Simulation summary

At the optB88-vdW level, orthorhombic Li2GeSSe2 (Cmc21) shows a theoretical energy gap of 1.62 eV. At the SevenNet-0 (machine-learned potential) level, orthorhombic Ta-Ru-Al compound TaRu4Al3 (Pmmm) (remark: without LO-TO splitting) shows a highest phonon wavenumber at q = 0 (without LO–TO splitting) of 336 1/cm.